amorphous InGaZnO4 with 6.9 OH per nm², MoO2Cl2 adsorbed, 1.16 nm² cell | transition-state theory on HSE06-D3(BJ)//r²SCAN+rVV10 (remark: not checked against measurements; one patch of a glass that a learned potential made; the adsorbed molecule has a nearly broken bond; the slab has a lower form) | activation energy for molecular desorption from the Arrhenius equation at 250 °C: 1.96 eV | lg(k_des/s⁻¹), molecular desorption, T = 150 °C: -4.1 | lg(k_des/s⁻¹), molecular desorption, T = 250 °C: 0.4 | lg(k_des/s⁻¹), molecular desorption, T = 350 °C: 3.4 | lg(k_des/s⁻¹), molecular desorption, T = 450 °C: 5.6
bare (0001) face of ruthenium, tricarbonyl(trimethylenemethane)ruthenium adsorbed on a full inhibitor layer of N,N-dimethylaniline (bound by PhNMe2 → C8H10N* + ½ H2; 1.9 per nm²), less one molecule per cell,, 1.57 nm² cell | transition-state theory on rev-vdW-DF2//r²SCAN+rVV10 (remark: not checked against measurements; with estimated vibrations) | activation energy for molecular desorption from the Arrhenius equation at 250 °C: 0.75 eV | lg(k_des/s⁻¹), molecular desorption, T = 150 °C: 9.2 | lg(k_des/s⁻¹), molecular desorption, T = 250 °C: 10.9 | lg(k_des/s⁻¹), molecular desorption, T = 350 °C: 12.1
amorphous HfO2 with 6.7 OH per nm², tetrakis(dimethylamido)hafnium adsorbed on a full inhibitor layer of pyrrole (bound by pyrrole + OH* → C4H4N* + H2O; 3.3 per nm²), 1.19 nm² cell | transition-state theory on ωB97M-V//r²SCAN+rVV10 (remark: not checked against measurements; one patch of a glass that a learned potential made; with estimated vibrations) | activation energy for molecular desorption from the Arrhenius equation at 250 °C: 1.02 eV | lg(k_des/s⁻¹), molecular desorption, T = 150 °C: 7.0 | lg(k_des/s⁻¹), molecular desorption, T = 250 °C: 9.3 | lg(k_des/s⁻¹), molecular desorption, T = 350 °C: 10.9
OH-terminated amorphous Al2O3 (7.2 OH nm⁻²), Mo(CO)6 adsorbed on a full inhibitor layer of acetic acid (bound by AcOH + OH* → C2H3O2* + H2O; 5.4 per nm²), less one molecule per cell,, 1.11 nm² cell | transition-state theory on rev-vdW-DF2//r²SCAN+rVV10 (remark: not checked against measurements; one patch of a glass that a learned potential made; the reference layer relaxed to a lower form; the slab has a lower form; with estimated vibrations) | activation energy for molecular desorption from the Arrhenius equation at 250 °C: 0.45 eV | lg(k_des/s⁻¹), molecular desorption, T = 150 °C: 11.1 | lg(k_des/s⁻¹), molecular desorption, T = 250 °C: 12.1 | lg(k_des/s⁻¹), molecular desorption, T = 350 °C: 12.8
bare (110) face of molybdenum, MoCl5 adsorbed on a full inhibitor layer of methanesulfonic acid (bound by MeSO3H → CH3SO3* + ½ H2; 5.9 per nm²), less one molecule per cell,, 1.54 nm² cell | transition-state theory on rev-vdW-DF2//r²SCAN+rVV10 (remark: not checked against measurements; each molecule is taken to wait as the bound ion; the adsorbed precursor is ionized, so this holds only at about one per cell; the reference layer relaxed to a lower form; with estimated vibrations) | activation energy for molecular desorption from the Arrhenius equation at 400 °C: 2.28 eV | lg(k_des/s⁻¹), molecular desorption, T = 250 °C: -5.1 | lg(k_des/s⁻¹), molecular desorption, T = 400 °C: -0.2 | lg(k_des/s⁻¹), molecular desorption, T = 550 °C: 2.9
bare W(110), bis(cyclopentadienyl)dimethylhafnium adsorbed on a full inhibitor layer of trimethoxy(propyl)silane (bound by Si(nPr)(OMe)3 → SiC5H13O2* + CH2O* + ½ H2; 2.0 per nm²), 1.48 nm² cell | transition-state theory on rev-vdW-DF2//r²SCAN+rVV10 (remark: not checked against measurements; with estimated vibrations) | activation energy for molecular desorption from the Arrhenius equation at 250 °C: 0.60 eV | lg(k_des/s⁻¹), molecular desorption, T = 150 °C: 10.6 | lg(k_des/s⁻¹), molecular desorption, T = 250 °C: 12.0 | lg(k_des/s⁻¹), molecular desorption, T = 350 °C: 12.9
a-Si3N4 with 4.3 NH2/nm² and 4.3 NH/nm², WF6 adsorbed, 1.16 nm² cell | transition-state theory on HSE06-D3(BJ)//r²SCAN+rVV10 (remark: not checked against measurements; one patch of a glass that a learned potential made; the adsorbed molecule has a nearly broken bond; the slab has a lower form) | activation energy for molecular desorption from the Arrhenius equation at 250 °C: 1.13 eV | lg(k_des/s⁻¹), molecular desorption, T = 150 °C: 5.5 | lg(k_des/s⁻¹), molecular desorption, T = 250 °C: 8.1 | lg(k_des/s⁻¹), molecular desorption, T = 350 °C: 9.8 | lg(k_des/s⁻¹), molecular desorption, T = 450 °C: 11.0
OH-terminated amorphous SiO2 (4.1 OH nm⁻²), (2,4-dimethylpentadienyl)(ethylcyclopentadienyl)ruthenium adsorbed on a full inhibitor layer of bis(dimethylamino)dimethylsilane (bound by SiMe2(NMe2)2 + H* → SiC4H12N* + C2H7N; 2.1 per nm²), 1.45 nm² cell | transition-state theory on HSE06-D3(BJ)//r²SCAN+rVV10 (remark: not checked against measurements; one patch of a glass that a learned potential made; the slab has a lower form; with estimated vibrations) | activation energy for molecular desorption from the Arrhenius equation at 250 °C: 0.75 eV | lg(k_des/s⁻¹), molecular desorption, T = 150 °C: 9.9 | lg(k_des/s⁻¹), molecular desorption, T = 250 °C: 11.6 | lg(k_des/s⁻¹), molecular desorption, T = 350 °C: 12.8